DFT results

ReSi4V (100) in C2/m, no. 12, d_slab = 19.1 Å / r2SCAN / WF: 4.56 eV
orthorhombic ReMo$_{2}$ in Fmmm, (100) facet, t$_{film}$ = 4.7 Å / vdW-DF-cx / WF: 3.76 eV
Au in Im-3m, (110) surface, 11.5 Å film / PBEsol / WF: 5.19 eV [lab value: Au (fcc, Fm-3m): work function = 5.2 eV (single crystal, (110) face)]
θ-Al2Cu in I4/mcm, (101) surface, 9.4 Å film / r2SCAN+D3(BJ) / WF: 4.61 eV
rhombohedral NiFeSi$_{4}$ in R-3m, (11-20) facet, t$_{film}$ = 5.7 Å / LDA (remark: doubtful) / WF: 4.98 eV
VTa$_{2}$C$_{3}$, thin film exposing the (001) face, parent-cubic {110} orientation, thickness of about 14 Å, with replacement of the outermost tantalum by hafnium / PBE / WF: 3.35 eV
monoclinic WTaS$_{2}$Se$_{2}$ in Pm, atomically thin sheet, 2L / PBEsol (remark: doubtful) / WF: 5.55 eV
monoclinic Ni$_{5}$Ba$_{2}$Ge$_{4}$ in C2/m, (100) facet, t$_{film}$ = 5.4 Å / r2SCAN / WF: 3.00 eV
TaWMo in Fmm2, (010) surface, 11.3 Å film / PBE / WF: 4.71 eV
monoclinic Ti$_{2}$CN in C2/m, (010) facet, t$_{film}$ = 6.0 Å / PBEsol / WF: 3.75 eV
Al$_{2}$Ti, thin film exposing the (010) face, approximately 12 Å thick, with Ir on the outermost Al sites / PBE / WF: 3.51 eV
monoclinic ZrHfH$_{4}$ in C2/m, (010) facet, t$_{film}$ = 5.3 Å / r2SCAN / WF: 2.64 eV
tetragonal Ni$_{2}$LaP$_{2}$ in I4/mmm, (100) facet, t$_{film}$ = 4.0 Å / LDA / WF: 3.71 eV
rutile-type ruthenia, (001) facet, t$_{film}$ = 20.1 Å / PBE / WF: 4.35 eV [lab value: RuO2 (P42/mnm): work function = 5 eV]
tetragonal Al$_{3}$Co in P4/mmm, (110) facet, t$_{film}$ = 7.8 Å / PBE / WF: 4.52 eV
C14 Al$_{2}$Hf, (10-10) facet, t$_{film}$ = 4.5 Å / LDA / WF: 4.12 eV